InAs (F-43m) with Be on 1.56% of the In sites (2.8×10²⁰ cm⁻³), periodic array of neutral dopants, at the undoped r2SCAN+rVV10 lattice, no spin-orbit coupling by DFT (r2SCAN) (remark: the same calculation in HSE06 missed its lab check) => theoretical Eg(charged) − Eg(neutral) for the undoped host with as many holes in jellium 0.005 eV, optical gap widening in a charged cell of the undoped host with as many holes and a uniform negative background 0.252 eV, optical mass of the pristine host at the same hole density with compensating jellium 0.470 m₀, unscreened plasmon energy of the undoped host at matched hole density in a homogeneous neutralizing background 0.903 eV
N on O's site in amorphous InGaZnO4 (cooled at 3 K/ps), at an O site originally bonded to Ga at 1.82 Å, Zn at 1.91 Å, In at 2.07 Å, Fermi level at the conduction band minimum, against ½N2 and ½O2 by hybrid DFT (HSE06) (remark: a learned potential made the glass; not checked against measurements, and a related check on crystals missed; a single hole may be bound too weakly; one site in one model) => E_form, charge state 0 4.35 eV
cubic BAs (F-43m, cubic), point defect Hf_{B}, 1×10²⁰ cm⁻³ defects in the +1 charge state, Hf displaced from the lattice site on relaxation, without phonon–carrier scattering by PBEsol (partly with r2SCAN force constants) + T-matrix and Boltzmann transport (remark: the same calculation in r2SCAN missed its lab check on dopants that give free carriers; from a small supercell, whose images affect the defect strongly) => κph at T = 200 K 106 W/mK, κph at T = 400 K 70.2 W/mK, κph at T = 600 K 57.7 W/mK
In2O3 with an amorphous structure, O atom (bonded to 4 In; 3.90 Å from the defect) at an O vacancy holding two H (charge 0; as two H on metals; the missing O was bonded to 4 In; nearest metals In at 1.8 Å, In at 2.4 Å, In at 2.5 Å, In at 3.1 Å and In at 3.7 Å) by DFT (r2SCAN) (remark: such values missed their lab check; a learned potential made the glass) => C_Q(¹⁷O) -2.57 MHz, quadrupolar asymmetry parameter ηQ 0.86
SiH3(NiPr2) adsorbed on bare TiN(100), coverage 0.86 per nm², intact by r2SCAN+rVV10 (remark: this method missed its lab check) => adsorption energy (negative if bound) -1.69 eV
the reaction Rh(EtCp)(cod)* → Rh(cyclo[CH2CH2CHCHCH2CHCHCH])(EtCp)* + H* on Rh(211), cod: 1,5-cyclooctadiene by RPBE//rev-vdW-DF2 (remark: the barrier may be far too high, as the path may not begin at the reactant's lowest pose) => apparent activation energy relative to the gas-phase reactant 1.43 eV
CH2 on Mo(110) with 7.1 preadsorbed CH3 per nm², lateral cell area: 1.12 nm² by rev-vdW-DF2 (remark: the layer rearranges into a higher form than its reference, and a lower one may exist) => sum of net atomic Bader charges over the adsorbate -0.78 e, adsorption-induced work function shift Δφ 0.00 eV, ω_max of the adsorbate (harmonic) 2934 cm⁻¹
CaCu5-type LaCu5 (P6/mmm), r2SCAN structure by PBEsol + Boltzmann transport with a constant mean free path (remark: not checked against measurements) => three-axis average of the transverse orbital MR at a field-mean free path product of 100 T nm 2.3 %, three-axis average of the transverse orbital MR at a field-mean free path product of 1000 T nm 55 %, three-axis-averaged longitudinal orbital magnetoresistance at Bλ = 100 T·nm 1.0 %, three-axis-averaged longitudinal orbital magnetoresistance at Bλ = 1000 T·nm 17 %